| Formula | Space group | Method | Density of states within about 0.2 eV of the Fermi energy [states/eV per atom] |
|---|---|---|---|
| AlCuMo | P4/nmm | AM05 | 0.401 |